Simulation summary

Q: What does harmonic transition-state theory on RPBE//rev-vdW-DF2 give for the reaction Ru(hfac)2* + O* → Ru(hfac)* + CF3C(O)2CHC(CF3)O* on Ru(0001) (hfac: hexafluoroacetylacetonate) (remark: close to its periodic image, so may depend on the cell's size; only an estimate, as no saddle converged)?
A: The lg(kf/s⁻¹) at 200 °C, site-normalised, unit coverages is -13.1, the lg(kf/s⁻¹) at 300 °C, site-normalised, unit coverages is -8.3, the lg(kf/s⁻¹) at 400 °C, site-normalised, unit coverages is -4.9 and the log₁₀(k_−1/s⁻¹), reverse step, per site with θ = 1 for each reacting adsorbate, T = 300 °C is 0.8.

Task: estimate the harmonic transition-state theory on optB88-vdW//rev-vdW-DF2 result for the dissociation of adsorbed MoOF4 into adsorbed MoF4 and O on Mo(111) (remark: the same calculation in rev-vdW-DF2 missed its lab check on barriers; it probably has a faster way to split; a reactant or product has no intact minimum; further bonds break past the saddle).
Answer: log₁₀ of the forward rate constant kf (s⁻¹) at 200 °C 5.2, log₁₀ of the forward rate constant kf (s⁻¹) at 300 °C 6.6, log₁₀ of the forward rate constant kf (s⁻¹) at 400 °C 7.6 and log10 of the reactive sticking coefficient at 300 °C 0.0